{"compound": "Mg₆AuBi₂", "space_group": "#189", "system": "(101̄0)-oriented surface, 19.8 Å thick film", "method": "DFT (r2SCAN)", "remark": "doubtful", "E_vac − E_F [eV]": 3.7}
{"compound": "perovskite LiNiH₃", "system": "O-for-H substitution (O_{H}), 1 in every 24 substituted", "method": "DFT (LDA)", "remark": "doubtful: it includes the strain energy of another functional's geometry", "substitutional energy [eV]": -1.7}